Simulation summary

[RPBE//rev-vdW-DF2] reaction RuCp2* → Ru(Cp)* + (Cp)* on Ru(10-11) (remark: the saddle is mainly another motion than the bond's breaking; the reactant is unbound in this method, so this means little): activation energy (E_a) relative to the adsorbed reactant state = 1.23 eV
[PBEsol on r2SCAN+rVV10 geometries] free-standing (001) slab of polar orthorhombic (Pca21) HfO₂ with 6 cation layers, substitutional N (positive side) and F (negative side) on O sites, 1 of each per 26 Å², polar c-axis (remark: not checked against measurements; rough, as the bare film leaves this phase): energy change from the bare film (per pair of charges put on the faces, taking up HF and NH3 and giving off H2O, negative if favorable) = 2.379 eV
[r2SCAN with HSE06 band edges] calcium difluoride (No. 225), W_{Ca} center (remark: spin-orbit coupling matters here, and is left out; less sure for a partly filled d or f shell; an unsure finite-size correction; the host's gap may be too narrow): (3+/2+) charge transition level above the VBM = 3.01 eV, (3+/2+) charge transition level below the CBM = 6.44 eV
[CCSD(T)//PBE0-D3(BJ)] the gas-phase reaction GeMe3Cl → GeMe2Cl + Me: reaction enthalpy for bond cleavage at 298 K = 339.4 kJ/mol
[rev-vdW-DF2] C₆H₆/Mo(110), supercell area of 1.12 nm² (remark: not checked against measurements): average E_ads at 0.9 adsorbates/nm², negative for exothermic adsorption = -2.52 eV, average E_ads at 1.8 adsorbates/nm², negative for exothermic adsorption = -2.48 eV, average E_ads at 2.7 adsorbates/nm², negative for exothermic adsorption = -2.13 eV
[PBEsol ΔSCF on r2SCAN geometries] elemental silicon, Nᵢ–Sb_{Si} pair, charge 0, atom: N with 3 Si at 1.71 to 1.79 Å, part of the defect (remark: such values missed their lab check; one k-point can split like atoms by about 0.3 eV): N 1s BE shift referenced to the nitrogen-on-silicon defect with charge -1 = -0.49 eV
[r2SCAN+rVV10] initially bare m-ZrO₂(-111) after substitution of 3.0 O/nm² by 2 Cl per O removed, 1.33 nm² supercell (remark: from a provisional projection): back-bond strength as mean ICOHP before modification, Zr–O bonds that stay intact at surface Zr bonding to 1 added Cl = -4.04 eV, mean ICOHP of the intact Zr–O back bonds after modification, for surface Zr bonded to 1 added Cl = -4.14 eV
[rev-vdW-DF2 on r2SCAN+rVV10 geometries] a-SiO₂ with OH:Si = 1:6 (Si₃₆O₇₅H₆ cell), reaction Si-O + HF → Si-F + H-O of one molecule with one Si-O bond, at one Si–O–Si linkage of 138°, 1.62 Å breaking bond selected for a low-energy final state, target Si bonded to 4 O, leaving O to 2 Si (remark: not checked against measurements; the glass is a bond-switching model): initial-state energy (molecule next to the bond) referenced to the free gas and the bare glass = -0.54 eV
[optB88-vdW//rev-vdW-DF2] SiCl2CH2CHCH2 adsorbed on Si-terminated MnP-type RhSi(011) (axes b < a < c) (remark: the same calculation in rev-vdW-DF2 missed its lab check; some starts fell apart, so it may be short-lived): formation energy relative to CH₄(g), SiH₄(g), HCl(g) and H₂(g) = -0.62 eV
[PBE0-D3(BJ)/SMD//B3LYP-D4 with no outer waters] aqueous conversion of [In(NO3)(OH)(H2O)4]⁺ (octahedral, singlet, ligand bound by 1 O) to [In(NO3)(OH)(H2O)5]⁺ (pentagonal bipyramidal, singlet, ligand bound by 1 O), balanced by liquid water; ligand, in any protonation state: nitrate (remark: not checked against measurements): standard Gibbs energy difference (products − reactants) at 25 °C = 24.7 kJ/mol
[r2SCAN+rVV10] HfSiO₄ in non-crystalline form, reaction Hf-O + NH3 → Hf-NH2 + H-O of one molecule with one Hf-O bond, single reaction site picked for a low TS: breaking bond 1.93 Å, first shell of attacked Hf 6 O, first shell of leaving O 2 Hf, angle at leaving atom 144° (remark: a learned potential made the glass; other bonds change too): zero-point correction ΔE_ZPE for the intact molecule adjacent to the bond before reaction (vs. isolated molecule and pristine glass) = 0.15 eV
[r²SCAN] amorphous indium gallium oxide with an atomic In:Ga ratio of 2:1, In atom (bonded to 6 O; to 5 O without the defect; 2.37 Å from the defect) at interstitial H (charge -1; as a hydroxyl; nearest metals In at 2.4 Å, In at 2.5 Å, In at 2.6 Å, Ga at 2.8 Å and In at 3.1 Å) (remark: such values missed their lab check, which had only other elements; a learned potential made the glass; the structure isn't a minimum in HSE06; it may ionize in a larger cell; metals trap two of the electrons, and in HSE06 such forms are almost never as stable as charge +1): indium-115 quadrupolar coupling C_Q = 184 MHz, η_Q = 0.29
[LDA] rutile-type TiO₂ with 4 In and 4 Sb substituted on the Ti sublattice per 8-formula-unit cell, lowest-energy configuration found, zero stress, space group P-421m, axes of the ideal rutile cell with a ≤ b (remark: the same calculation in r2SCAN+rVV10 missed its lab check; undoped rutile TiO2 comes out much too soft): soft phonon frequency for polarization along a = 107 cm-1, soft-mode frequency (E ∥ b) = 107 cm-1, polar soft-mode frequency ω_SM along c = 275 cm-1
[ωB97X-D3(BJ)] gaseous SnCl2(NHMe2), name: dichloro(dimethylamine)tin: stockholder (Hirshfeld) charge on Sn = 0.32 e, Hirshfeld (stockholder) charge of each Cl atom = -0.30 e, Hirshfeld charge on the dimethylamine ligand = 0.28 e
[rev-vdW-DF2] Si-terminated CoSi₂(111) with an adlayer of NH₂, supercell area of 1.12 nm² (remark: the surface itself rearranges; at best metastable in rev-vdW-DF2): work function for an areal density of 13.5 adsorbates per nm² = 2.65 eV, average QTAIM (Bader) charge per adsorbate at 13.5 nm⁻² = -0.72 e
[scalar-relativistic MP2] neutral Ni atom interacting with a neutral La atom in vacuum, lowest electronic state found, unrestricted calculation (remark: unlike r2SCAN's): net number of unpaired electrons at 0.6 Å = 1